Within DFT-r2SCAN, amorphous W70B18Nb12 (remark: a learned potential made the glass) is found to have a harmonic cV at 100 K of 0.102 J/(g K), a harmonic cV at 150 K of 0.128 J/(g K), a harmonic cV at 200 K of 0.142 J/(g K), a harmonic cV at 250 K of 0.151 J/(g K), a harmonic cV at 300 K of 0.157 J/(g K) and a harmonic cV at 400 K of 0.164 J/(g K).
melt-quenched amorphous aluminum silicon oxynitride (Al₀.₆Si₀.₄O₁.₀₁₆N₀.₄₅₆) was studied in r2SCAN+rVV10 (remark: a learned potential made the glass), where its harmonic cV at 500 K equals 0.991 J/(g K) and its harmonic cV at 600 K equals 1.05 J/(g K).
Within r2SCAN+rVV10, melt-quenched amorphous Zn₀.₅₈Si₀.₃W₀.₁₂O₁.₅₄ (remark: a learned potential made the glass) is found to have a harmonic cV at 500 K of 0.583 J/(g K) and a harmonic cV at 600 K of 0.608 J/(g K).
amorphous Ti48La35Hf17 oxide was studied in r2SCAN+rVV10 (remark: a learned potential made the glass), where its harmonic cV at 500 K equals 0.481 J/(g K) and its harmonic cV at 600 K equals 0.497 J/(g K).
melt-quenched amorphous Hf₀.₈La₀.₂O₁.₉ was studied in r2SCAN+rVV10 (remark: a learned potential made the glass), where its harmonic cV at 100 K equals 0.124 J/(g K), its harmonic cV at 150 K equals 0.180 J/(g K), its harmonic cV at 200 K equals 0.224 J/(g K), its harmonic cV at 250 K equals 0.256 J/(g K), its harmonic cV at 300 K equals 0.279 J/(g K) and its harmonic cV at 400 K equals 0.308 J/(g K).
amorphous Fe68Co19Y13 was studied in DFT-r2SCAN (remark: a learned potential made the glass), where its harmonic cV at 500 K equals 0.400 J/(g K) and its harmonic cV at 600 K equals 0.403 J/(g K).
melt-quenched amorphous Ba₀.₃Si₀.₃Zr₀.₂₂La₀.₁₈O₁.₆₁ was studied in r2SCAN+rVV10 (remark: a learned potential made the glass), where its harmonic cV at 100 K equals 0.195 J/(g K), its harmonic cV at 150 K equals 0.271 J/(g K), its harmonic cV at 200 K equals 0.328 J/(g K), its harmonic cV at 250 K equals 0.371 J/(g K), its harmonic cV at 300 K equals 0.404 J/(g K) and its harmonic cV at 400 K equals 0.448 J/(g K).
Within r2SCAN+rVV10, melt-quenched amorphous Ti₀.₆₇W₀.₂₄Si₀.₀₉O₂.₂₄ (remark: a learned potential made the glass) is found to have a harmonic cV at 100 K of 0.198 J/(g K), a harmonic cV at 150 K of 0.304 J/(g K), a harmonic cV at 200 K of 0.387 J/(g K), a harmonic cV at 250 K of 0.452 J/(g K), a harmonic cV at 300 K of 0.501 J/(g K) and a harmonic cV at 400 K of 0.568 J/(g K).
Within r2SCAN+rVV10, non-crystalline germanium-tellurium-selenium (17 at.% Ge, 35 at.% Te and 48 at.% Se) (remark: a learned potential made the glass) is found to have a harmonic cV at 100 K of 0.195 J/(g K), a harmonic cV at 150 K of 0.225 J/(g K), a harmonic cV at 200 K of 0.240 J/(g K), a harmonic cV at 250 K of 0.247 J/(g K), a harmonic cV at 300 K of 0.252 J/(g K) and a harmonic cV at 400 K of 0.256 J/(g K).
Within r2SCAN+rVV10, melt-quenched amorphous Ge₀.₄S₀.₃₇Si₀.₂₃ (remark: a learned potential made the glass) is found to have a harmonic cV at 500 K of 0.499 J/(g K) and a harmonic cV at 600 K of 0.507 J/(g K).
Within r2SCAN+rVV10, melt-quenched amorphous hafnium zirconium aluminum barium oxynitride (Hf₀.₅₃Zr₀.₂₆Al₀.₁₃Ba₀.₀₈O₁.₁₇₂N₀.₄₅₆) (remark: a learned potential made the glass) is found to have a harmonic cV at 500 K of 0.369 J/(g K) and a harmonic cV at 600 K of 0.381 J/(g K).
amorphous Si81Sr19 oxynitride with 56% N was studied in r2SCAN+rVV10 (remark: a learned potential made the glass), where its harmonic cV at 100 K equals 0.205 J/(g K), its harmonic cV at 150 K equals 0.328 J/(g K), its harmonic cV at 200 K equals 0.435 J/(g K), its harmonic cV at 250 K equals 0.527 J/(g K), its harmonic cV at 300 K equals 0.604 J/(g K) and its harmonic cV at 400 K equals 0.718 J/(g K).